According to DFT (r2SCAN), calcium substituting for yttrium (Ca_Y) in cubic yttria (charge -1, on the Y site with 6 O at 2.28 Å, atom: Y with 6 O at 2.22 to 2.36 Å, 3.5 Å from the defect) has a QTAIM atomic charge of Y in the ground state of 2.19 e and a change in Y Bader charge relative to the perfect crystal of -0.01 e.
At the r²SCAN+rVV10 level, one Y adatom on free-standing 1L 1H-MoS2 with one substitutional Re (Re_Mo) (relaxed adsorption geometry) shows an Y Bader charge of 1.77 e, an atomic moment of yttrium by Hirshfeld analysis of 0.00 μB, a net magnetic moment (spin) of 0.0 μB, a shortest Y–S distance d_min of 2.42 angstrom and a shortest Y–Re distance d_min of 2.98 angstrom.